Within PET-OMAD-S (machine-learned potential), Ta2NbN3 (space group P-6) is found to have an elastic constant C44 of 194.3 GPa, a Poisson's ratio (Hill average) of 0.254, a longitudinal speed of sound in a polycrystal of 6.453 km/s, a transverse speed of sound in a polycrystal of 3.708 km/s and an elastic Debye temperature of 546.7 K.
Within PET-MAD-S 1.6 (machine-learned potential), CdHgZnSe3 (space group P3m1, trigonal) is found to have an elastic constant C44 of 15.83 GPa, a Poisson's ratio (Hill average) of 0.344, a longitudinal speed of sound in a polycrystal of 3.436 km/s, a transverse speed of sound in a polycrystal of 1.675 km/s and an elastic Debye temperature of 186.8 K.
MoTaCSi (space group R3m, rhombohedral) was studied in SevenNet-l3i5 (machine-learned potential), where its elastic constant C44 equals 83.77 GPa, its Poisson's ratio (Hill average) equals 0.342, its longitudinal speed of sound in a polycrystal equals 5.390 km/s, its transverse speed of sound in a polycrystal equals 2.642 km/s and its elastic Debye temperature equals 370.9 K.
CuNiAl3 (space group P3m1, trigonal) was studied in EAM (force field), where its elastic constant C44 equals 18.28 GPa, its Poisson's ratio (Hill average) equals 0.441, its longitudinal speed of sound in a polycrystal equals 4.896 km/s, its transverse speed of sound in a polycrystal equals 1.592 km/s and its elastic Debye temperature equals 214.7 K.
Within SevenNet-l3i5 (machine-learned potential), ordered Mg0.75Zn0.25O (space group R-3m, rhombohedral) is found to have an elastic constant C44 of 68.18 GPa, a Poisson's ratio (Hill average) of 0.266, a longitudinal speed of sound in a polycrystal of 7.718 km/s, a transverse speed of sound in a polycrystal of 4.360 km/s and an elastic Debye temperature of 675.2 K.
Within LDA, NaAg3Li4S4 (space group P-43m) is found to have an elastic constant C44 of 21.10 GPa, a Poisson's ratio (Hill average) of 0.338, a longitudinal speed of sound in a polycrystal of 4.642 km/s, a transverse speed of sound in a polycrystal of 2.296 km/s and an elastic Debye temperature of 298.6 K.
Within MACE-MPA-0 (machine-learned potential), ordered Sn0.2Si0.8C (space group R3m, rhombohedral) is found to have an elastic constant C44 of 101.5 GPa.
InAlO3 (space group R32) was studied in SevenNet-l3i5 (machine-learned potential), where its elastic constant C44 equals 77.98 GPa, its Poisson's ratio (Hill average) equals 0.307, its longitudinal speed of sound in a polycrystal equals 7.215 km/s, its transverse speed of sound in a polycrystal equals 3.808 km/s and its elastic Debye temperature equals 571.6 K.
Within PET-OMat-S (machine-learned potential), FePd (iron palladium) (space group R-3m, rhombohedral) is found to have an elastic constant C44 of 60.33 GPa, a Poisson's ratio (Hill average) of 0.327, a longitudinal speed of sound in a polycrystal of 4.984 km/s, a transverse speed of sound in a polycrystal of 2.528 km/s and an elastic Debye temperature of 351.0 K.
Within PET-MAD-S 1.6 (machine-learned potential), ordered Sn1.5Ge0.5C (space group P3m1, trigonal) is found to have an elastic constant C44 of 40.30 GPa, a Poisson's ratio (Hill average) of 0.280, a Vickers hardness (empirical estimate) of 6.911 GPa, a longitudinal speed of sound in a polycrystal of 4.839 km/s, a transverse speed of sound in a polycrystal of 2.675 km/s and an elastic Debye temperature of 329.2 K.
Within MACE-MPA-0 (machine-learned potential), Cr2HfCN2 (space group P3m1, trigonal) is found to have an elastic constant C44 of 5.15 GPa and a Poisson's ratio (Hill average) of 0.413.
NbSiC2 (space group R3m, rhombohedral) was studied in PET-OMAD-S (machine-learned potential), where its elastic constant C44 equals 47.89 GPa, its Poisson's ratio (Hill average) equals 0.325, its longitudinal speed of sound in a polycrystal equals 7.784 km/s, its transverse speed of sound in a polycrystal equals 3.961 km/s and its elastic Debye temperature equals 574.6 K.
NbOsCo3Cu3 (space group P-4m2, tetragonal) was studied in SevenNet-l3i5 (machine-learned potential), where its elastic constant C44 equals 50.33 GPa.
Within SevenNet-l3i5 (machine-learned potential), IrCoAl2 (space group P4/mmm, tetragonal) is found to have an elastic constant C44 of 106.8 GPa, a Poisson's ratio (Hill average) of 0.325, a longitudinal speed of sound in a polycrystal of 5.706 km/s, a transverse speed of sound in a polycrystal of 2.904 km/s and an elastic Debye temperature of 417.2 K.
CGe2Si7 (space group R3m, rhombohedral) was studied in PET-OMat-S (machine-learned potential), where its elastic constant C44 equals 52.86 GPa.
α-aluminum orthoarsenate was studied in SevenNet-l3i5 (machine-learned potential), where its elastic constant C44 equals 32.09 GPa, its Poisson's ratio (Hill average) equals 0.188, its longitudinal speed of sound in a polycrystal equals 4.457 km/s, its transverse speed of sound in a polycrystal equals 2.762 km/s and its elastic Debye temperature equals 371.8 K.